{"compound": "(130)-oriented BaSmCuS₃ surface", "space_group": "Cmcm, no. 63", "method": "r2SCAN", "remark": "4f levels left out", "ionisation energy [eV]": 4.01}
{"compound": "Ba₂TeBr₂", "space_group": "P3̄m1, no. 164", "method": "HSE06", "calculated Eg [eV]": 3.68}
{"compound": "In₂SiO₅", "space_group": "C2/c, no. 15", "method": "HSE06", "calculated Eg (direct) [eV]": 3.55, "calculated band gap with SOC [eV]": 3.52, "ρ_calc [g/cm3]": 5.62, "formation energy ΔEcp relative to the most competing phases [meV atom⁻¹]": 16}
{"compound": "BaCaTi₂O₆", "space_group": "Amm2, no. 38", "method": "HSE06", "calculated Eg [eV]": 3.73}